Calculated properties

PET-OMAD-S (machine-learned potential) gives LiAuSb (P-43m, cubic) a formation energy of -0.20 eV per atom.
PBE predicts that ScGe2TaO6 (Amm2, orthorhombic) (remark: doubtful: it includes the strain energy of another functional's geometry) has a formation energy of -2.30 eV per atom.
PBE predicts that Si3P4 (P63, hexagonal) has a formation energy of 0.06 eV per atom.
r²SCAN gives ordered K0.5Na0.5I (R-3m, rhombohedral) a formation energy of -1.70 eV per atom.
PBE predicts that TiNbSi2 (P4/mmm, tetragonal) has a formation energy of -0.34 eV per atom.
PBE predicts that Li2TaNbO6 (R-3, rhombohedral) (remark: doubtful: it includes the strain energy of another functional's geometry) has a formation energy of -2.62 eV per atom.
PBE predicts that ZnHfF6 (Fm-3m) has a formation energy of -3.26 eV per atom.
PBE+D3(BJ) gives AlB3P4 (C2/m, monoclinic) a formation energy of 0.04 eV per atom.
SevenNet-l3i5 (machine-learned potential) gives PdCo5 (P-6m2, hexagonal) a formation energy of 0.01 eV per atom.
PBEsol predicts that Hf5NbC4 (P-3m1, trigonal) has a formation energy of -0.73 eV per atom.
PET-OMat-S (machine-learned potential) gives ordered Sn0.25Ge0.75Cl2 (P-6m2, hexagonal) (remark: doubtful: it includes the strain energy of another functional's geometry) a formation energy of -0.88 eV per atom.
PBEsol gives BeHgZn2S4 (P3m1, trigonal) (remark: doubtful: it includes the strain energy of another functional's geometry) a formation energy of -0.64 eV per atom.
PBE gives Mo2Ga (P63/mmc, hexagonal) a formation energy of 0.11 eV per atom.
PBEsol predicts that Y2O2Se (I4/mmm, tetragonal) has a formation energy of -3.16 eV per atom.
PET-OMat-S (machine-learned potential) gives SnCSi14 (P-42m) a formation energy of 0.11 eV per atom.
PBE predicts that CoAu2Ag (I4/mmm, tetragonal) has a formation energy of 0.21 eV per atom.